cubic MgFe₂ (space group Fd3̄m), neutral Va_{Fe} center, simulation box of 24 atoms | HSE | density of states N(E) averaged over approximately EF ± 0.4 eV 0.477 states/eV per atom | spin polarization around the Fermi energy -44.11 % | maximum site-projected spin moment 3.169 Bohr magnetons
Cs3KV4N8 (space group P-4m2) | mBJ | theoretical Eg 0.8 eV
CrPt6Ga (space group P4/mmm), neutral Cr-on-Ga antisite, 32-atom cell | r²SCAN | average displacement of first-nearest-neighbor atoms away from the defect site -0.004 Å | maximum host-atom displacement 0.016 Å
rhombohedral HgPbO₃ (space group R3̄), neutral Va_{Hg} center, simulation box of 40 atoms | GGA-PBEsol | net spin magnetic moment per cell 2.074 Bohr magnetons | maximum site-projected spin moment 0.133 Bohr magnetons